Calculated properties

HSE06 hybrid DFT run on potassium cerium neptunium sulfide (KCeNpS4) (space group Imma, #74) finished: calculated band gap = 2.09 eV
r2SCAN meta-GGA run on CoGe2 (space group I4/mcm) finished: calculated band gap = 0.00 eV; vs measured: CoGe2 (phase not stated): band gap = 0 eV (metallic, no gap)
r2SCAN+U run on magnesium manganese fluoride (MgMn3F8) (space group Pm-3m, #221) finished: calculated band gap = 4.31 eV
HSE06 hybrid DFT run on Mn2O3(OH) (space group Pmc21, #26) finished: calculated band gap = 2.99 eV
r2SCAN meta-GGA run on palladium chromium telluride (PdCrTe3) (space group R-3, #148) finished: calculated band gap = 0.00 eV
r2SCAN+rVV10 run on C16H13Br2NO (space group P21/m, #11) finished: calculated band gap = 2.26 eV
HSE06 hybrid DFT run on NiN2Se2 (space group C2/m, #12) finished: calculated band gap = 0.49 eV
r2SCAN meta-GGA run on Zr6CO (space group P-31c, #163) finished: calculated band gap = 0.00 eV
HSE06 hybrid DFT run on potassium protactinium niobium oxide (K3PaNb2O9) (space group P-3m1, #164) finished: calculated band gap = 3.66 eV
r2SCAN meta-GGA run on cesium potassium sodium fluoride (CsKNaF3) (space group P21/m, #11) finished: calculated band gap = 6.47 eV
HSE06 hybrid DFT run on K3Sc2RhO6 (space group C2/m) finished: calculated band gap = 3.94 eV
HSE06 hybrid DFT run on rubidium potassium lead antimonide (RbKPb2Sb2) (space group P3m1, #156) finished: calculated band gap = 0.64 eV